{"formula": "a-In–Ga–Zn–O with cation ratio In:Ga:Zn = 3:2:1", "case": "O vacancy (charge +2)", "xc": "r²SCAN", "remark": "not checked against measurements; a learned potential made the glass; with the core hole its sign may differ; some sites aren't minima in HSE06; some sites include a lasting rearrangement of the glass", "scatter (1σ) of the initial-state O 1s binding-energy shift (among 36 sites, each averaged over the O within 4 Å of the defect, relative to the same atoms without it) [eV]": 0.13}